Computed values

formula & space group & case & functional & remark & highest-frequency Γ mode without LO–TO splitting [1/cm] \\
\hline
InAlSb2 & P-4m2 & -1% uniaxial strain along [100] & PET-MAD-S 1.6 (machine-learned potential) & without LO-TO splitting & 311 \\